Compound & Symmetry & Case & Theory & Remark & ²⁹Si Fermi contact term [MHz] & Anisotropic HF interaction constant b for ²⁹Si (defined by A∥ = a + 2b) [MHz] \\
\hline
diamond cubic Si & Fd-3m & Pt on Si's site, charge -1, spin 1/2, about C1 symmetry, nucleus: Si with 4 Si at 2.35 to 2.36 Å, 5.97 Å from the atom with the most spin, mean of 2 alike & r2SCAN on HSE06 geometries & not the lowest state that a search found; the ground state is unsure; the isotropic part lacks core polarization & -36.7 & -4.08 \\
4H-SiC & P63mc & B on C's site next to B on C's site, 4H polytype, charge +1, spin 1/2, on the quasi-cubic site of C and the quasi-cubic site of C, about C1 symmetry, nucleus: Si with 3 C at 1.88 to 1.89 Å and 1 B at 1.97 Å, 1.97 Å from the atom with the most spin & PBEsol on HSE06 geometries & probably depends on the cell's size; the isotropic part lacks core polarization & 4.32 & -4.35 \\
quartz (silica) & #154 & C–F complex (C(Si)–F(O)), charge 0, spin 1/2, about C1 symmetry, nucleus: Si with 4 O at 1.61 to 1.64 Å, 2.67 Å from the atom with the most spin & r2SCAN on HSE06 geometries & the isotropic part lacks core polarization & -15.7 & -2.02 \\
beta-silicon nitride & - & Si-site Fe, charge 0, spin 2, about Cs symmetry, nucleus: Si with 4 N at 1.73 Å, 3.05 Å from the atom with the most spin & HSE06 hybrid DFT & the ground state is unsure; the isotropic part lacks core polarization & -3.51 & -0.59 \\